r2SCAN+rVV10 predicts that SnCr2Se5 (P-6m2) has a magnetic moment per atom of 0.00 μB/atom.
r²SCAN predicts that Fe8Nb3Sc (R3m) has a magnetic moment per atom of 1.35 μB/atom.
r2SCAN+rVV10 predicts that Zn2OS (Pna21) has a magnetic moment per atom of 0.00 μB/atom.
r2SCAN+U gives ZrCrCoO5 (P21/c) a magnetic moment per atom of 0.00 μB/atom.
r2SCAN+rVV10 gives Ru2P2Se (Cmmm) a magnetic moment per atom of 0.00 μB/atom.
r²SCAN predicts that SnTa (Pmm2) has a magnetic moment per atom of 0.00 μB/atom.
r²SCAN predicts that hexagonal NiCoP (P-62m) (remark: the magnetic order is undecided) has a magnetic moment per atom of 0.00 μB/atom.
r2SCAN+rVV10 gives TiAlNS2 (P3m1) a magnetic moment per atom of 0.00 μB/atom.
HSE06 predicts that WTiAg2Cs4S8 (C2) has a magnetic moment per atom of 0.00 μB/atom.
r²SCAN gives BaCu3NbO5 (Pc) a magnetic moment per atom of 0.00 μB/atom.
r2SCAN+U gives Cr2MnMgGd4O12 (P-1) (remark: the magnetic order is undecided) a magnetic moment per atom of 0.00 μB/atom.
r2SCAN+U+rVV10 predicts that V2WO7 (P63/mmc) (remark: the magnetic order is undecided) has a magnetic moment per atom of 0.00 μB/atom.
r2SCAN+U gives SrCuCrF6 (P-31c) (remark: the magnetic order is undecided) a magnetic moment per atom of 0.33 μB/atom.
r2SCAN+rVV10 gives Tl3CoO12H12 (R-3) a magnetic moment per atom of 0.00 μB/atom.
r²SCAN predicts that Ag2PtZrO5 (Cmcm) has a magnetic moment per atom of 0.00 μB/atom.
r2SCAN+rVV10 gives GaFeAg2Te4 (P-4m2) a magnetic moment per atom of 0.00 μB/atom.